{"compound": "PaLaCa2Se6", "space_group": "R3", "method": "HSE06 hybrid DFT", "calculated minimum direct band gap [eV]": 2.87, "calculated band gap with SOC [eV]": 2.63, "calculated direct band gap with SOC [eV]": 2.63}
{"compound": "ScTi3Ir4", "space_group": "P4/mmm", "method": "r2SCAN meta-GGA", "N(EF) with SOC [per eV per atom]": 0.86, "E_coh (SOC) [eV per atom]": 6.38}